{"formula": "rhombohedral Ca8NiP", "sg": "R3m, rhombohedral", "xc": "DFT-r2SCAN", "calculated density [g cm⁻³]": 1.89, "cohesive energy [eV/atom]": 2.73}
{"formula": "trigonal AgSbP2Se6", "sg": "P-31c, trigonal", "xc": "r2SCAN+rVV10", "calculated density [g cm⁻³]": 5.00, "energy relative to competing phases [meV/atom]": -11, "cohesive energy [eV/atom]": 3.11}
{"formula": "orthorhombic K2CrS2", "sg": "Immm, orthorhombic", "xc": "DFT-PBE", "calculated density [g cm⁻³]": 2.52, "energy relative to competing phases [meV/atom]": 79, "cohesive energy [eV/atom]": 3.28}
{"formula": "tetragonal Ba2CoSi2O7", "sg": "P-421m, tetragonal", "xc": "r2SCAN+U", "calculated density [g cm⁻³]": 4.53, "energy relative to competing phases [meV/atom]": -18}
{"formula": "S2O7I3Cl3", "sg": "P1", "xc": "r2SCAN+D4", "calculated density [g cm⁻³]": 3.05, "energy relative to competing phases [meV/atom]": 17}
{"formula": "monoclinic YMnPd", "sg": "C2/m, monoclinic", "xc": "DFT-r2SCAN", "calculated density [g cm⁻³]": 6.69, "energy relative to competing phases [meV/atom]": 93, "cohesive energy [eV/atom]": 4.34, "DOS at the Fermi level [per eV per atom]": 0.65}
{"formula": "monoclinic Li2Au2P2S6", "sg": "C2/m, monoclinic", "xc": "optB86b-vdW", "calculated density [g cm⁻³]": 4.41, "energy relative to competing phases [meV/atom]": 5}
{"formula": "rhombohedral YTi3(BO3)4", "sg": "R32, rhombohedral", "xc": "DFT-r2SCAN", "calculated density [g cm⁻³]": 3.77, "energy relative to competing phases [meV/atom]": 43, "cohesive energy [eV/atom]": 6.82}
{"formula": "monoclinic NaGe2VO6", "sg": "C2/c, monoclinic", "xc": "r2SCAN+rVV10", "calculated density [g cm⁻³]": 4.60, "energy relative to competing phases [meV/atom]": 0, "cohesive energy [eV/atom]": 5.27}
{"formula": "trigonal Ag2MnF6", "sg": "P-3m1, trigonal", "xc": "DFT-PBE", "calculated density [g cm⁻³]": 5.32, "energy relative to competing phases [meV/atom]": -13, "cohesive energy [eV/atom]": 3.53}
{"formula": "tetragonal NiFeF6", "sg": "P4/mmm, tetragonal", "xc": "r2SCAN+U", "calculated density [g cm⁻³]": 3.48, "energy relative to competing phases [meV/atom]": 68, "DOS at the Fermi level [per eV per atom]": 0.12}
{"formula": "Cs2SO4", "sg": "C2/m", "observed": "Cs2SO4 (Pnma): density 4.24 g/cm³ (288 to 298 K)", "xc": "DFT-PBE", "calculated density [g cm⁻³]": 3.32, "energy relative to competing phases [meV/atom]": 13, "cohesive energy [eV/atom]": 4.27}
{"formula": "cubic Mn6ZnGaC2", "sg": "Fm-3m, cubic", "xc": "DFT-r2SCAN", "calculated density [g cm⁻³]": 6.52, "cohesive energy [eV/atom]": 4.04, "DOS at the Fermi level [per eV per atom]": 0.35}
{"formula": "orthorhombic K2Ag2TiS4", "sg": "C222, orthorhombic", "xc": "r2SCAN+rVV10", "calculated density [g cm⁻³]": 3.53, "energy relative to competing phases [meV/atom]": -20, "cohesive energy [eV/atom]": 3.95}
{"formula": "Ce2Yb7O10", "sg": "P2/m", "xc": "r2SCAN+U", "calculated density [g cm⁻³]": 9.75, "energy relative to competing phases [meV/atom]": 68, "DOS at the Fermi level [per eV per atom]": 0.53}
{"formula": "cubic MnAc2GeO6", "sg": "Fm-3m, cubic", "xc": "r2SCAN+U", "calculated density [g cm⁻³]": 8.84, "energy relative to competing phases [meV/atom]": 8}